| formula | system | functional | remark | isotropic ¹¹⁵In hyperfine coupling (mean over 15 sites where that is In) [MHz] | isotropic ¹¹⁵In hyperfine coupling (lowest of 15 sites where that is In) [MHz] | isotropic ¹¹⁵In hyperfine coupling (highest of 15 sites where that is In) [MHz] | scatter (1σ) of the isotropic ¹¹⁵In hyperfine coupling (over 15 sites where that is In) [MHz] | isotropic ¹¹⁵In hyperfine coupling (mean over the 5 sites where it's bonded to 3 O) [MHz] | isotropic ¹¹⁵In hyperfine coupling (mean over the 6 sites where it's bonded to 4 O) [MHz] |
|---|---|---|---|---|---|---|---|---|---|
| amorphous InGaZnO4 with a low mass density of 5.53 g cm⁻³ | metal with the most spin at an O vacancy holding one H (charge 0; with one electron trapped on metals) | HSE06 on r2SCAN geometries | not checked against measurements; a learned potential made the glass; this method's Ga and In couplings were 30 to 70% too small in two measured radicals; the isotropic part lacks core polarization; such forms are almost never the stable ones; most sites may ionize in a larger cell | 4898 | 2587 | 8928 | 1663 | 6330 | 4472 |